Computed values

According to LAK on r²SCAN geometries, an O atom (bonded to 2 In and 1 Ga; 2.62 Å from the defect) at interstitial H (charge -1; as H on metal; nearest metals In at 1.8 Å, Zn at 2.0 Å, In at 2.2 Å, In at 2.7 Å and Zn at 2.8 Å) in amorphous InGaZnO4 (remark: such values missed their lab check; a learned potential made the glass; usually not the lowest form at this charge) has a ¹⁷O quadrupole coupling C_Q (eQV_zz/h) of 5.14 MHz.